cubic Nb6RuIr [No. 200] by DFT (r2SCAN) => mean Bader effective charge QB of Nb 0.68 e, mean Bader effective charge QB of Ru -1.79 e, mean Bader effective charge QB of Ir -2.27 e
triclinic Rh13Al2 [No. 2] by DFT (r2SCAN) => n(Rh 4d) per atom summed over filled states 8.2, mean energy of the filled rhodium 4d states measured from the Fermi level -3.00 eV, n(Al 3p) per atom summed over filled states 2.1, mean energy of the filled aluminum 3p states measured from the Fermi level -4.04 eV